DFT results

When Pnma Sb$_{2}$S$_{3}$(100) on P$\bar{4}$m2 InGaAs$_{2}$(001) [zincblende (100)] is calculated with r2SCAN+rVV10, the interfacial work of separation is 0.329 J/m2, the shortest interatomic distance across the interface is 2.67 Å and the interface dipole is -0.313 eV.